| compound | symmetry | system | theory | result |
|---|---|---|---|---|
| trigonal barium niobium chromium oxide (Ba3Nb2CrO9) | P-3m1, #164 | - | r2SCAN+rVV10 | N(E) within ~0.4 eV of EF 0.139 states/eV per atom; spin polarization near the Fermi level -75.78 %; maximum local spin moment 2.381 μ_B |
| monoclinic Al6AsSb5 (1 0 0) | C2, #5 | 12.9 Å thick film | hybrid DFT (HSE06) | ⟨dNN⟩ 2.579 angstrom; z_max − z_min of the slab's atomic positions 11.27 angstrom; minimum atomic pair distance r_min 2.450 angstrom |